At the OFR2 level, Pd [Fm-3m] shows a Pd spin moment of 0.28 Bohr magnetons.